Computed values

1. SiGe in Amm2, orthorhombic, Si-site Co (next to 4 Ge), under -1.2% of biaxial strain in the (100) plane ({110} on the underlying cubic axes), 1 in 16: DFT-LDA (remark: doubtful: the moment doesn't fit the electron count, so bands are partly filled on this k-mesh) total spin magnetic moment of the cell 0.613 μB, largest atomic spin magnetic moment 0.453 μB
2. 3C-SiC in F-43m, B substituting for Si, 1 in 27: SevenNet-l3i5 (machine-learned potential) ΔE_sub 1.46 eV
3. rock-salt ZrN in Fm-3m, neutral Zr vacancy, 32-atom cell: GGA-PBE N(E) within ~0.4 eV of EF 0.317 states/eV per atom
4. Al9Nb3Ti4 in P4/mmm, tetragonal: LAK N(E) within ~0.4 eV of EF 0.551 states/eV per atom
5. Y3InAs2Br6 in Fmmm: MACE-MPA-0 (machine-learned potential) V/N 31.7 Å³/atom
6. NiTiGeSi in Pmn21, orthorhombic: SevenNet-0 (machine-learned potential) E_f -0.47 eV atom⁻¹
7. BN in Fmm2, orthorhombic: rev-vdW-DF2 E_f -1.37 eV atom⁻¹; vs measured: BN (phase not stated): formation enthalpy = -60.7 kcal/mol (powder, 298 K, combustion calorimetry)
8. CuPt-type Ga2AsSb(11-20) surface, 4.2 Å film: PET-OMAD-S (machine-learned potential) γ_surf 0.47 J m-2
9. NiCoFe in I4mm, tetragonal: GGA-PBEsol lattice parameter a 2.451 angstrom, c-axis length 10.63 angstrom, mass per unit volume 9.019 g cm⁻³, ⟨dNN⟩ 2.449 angstrom, shortest interatomic distance 2.448 angstrom
10. Sn4S5Te3 in Cm, monoclinic, neutral vacant S site (site 2 of 4), 24-atom cell: GGA-PBE N(E) within ~0.4 eV of EF 0.259 states/eV per atom
11. Nb2AsP in Imm2, orthorhombic: PET-MAD-S 1.6 (machine-learned potential) Hill shear modulus 92.85 GPa, polycrystalline Young's modulus (Hill) 234.1 GPa, Poisson's ratio (Hill) 0.261, aggregate compressional wave velocity VP 6.300 km/s, polycrystalline shear wave velocity 3.585 km/s, elastic Debye temperature θD 463.6 K
12. antifluorite K2Se(111) surface, 8.6 Å film: HSE06@PBE electron affinity (EA) 1.12 eV
13. ZnGeN2(11-20) surface in R3m, rhombohedral, 6.4 Å film: GGA-PBEsol electron affinity (EA) 4.88 eV
14. WVSi4(010) surface in Cmmm, orthorhombic, 11.7 Å film: r2SCAN+rVV10 vacuum work function 4.48 eV
15. HfZrO4 in I-4m2, neutral Hf-on-Zr antisite, 30-atom cell: r2SCAN+D3(BJ) calculated largest spacing between adjacent energy levels near the Fermi level 4.705 eV, calculated electronic gap between occupied and empty levels 4.705 eV
16. AlIn3As3Sb in R3m, rhombohedral, neutral Sb antisite on the As site (site 3 of 3), 32-atom cell, from the pure elements: PBE+D4 (remark: doubtful: it includes the strain energy of another functional's geometry) E_f 0.31 eV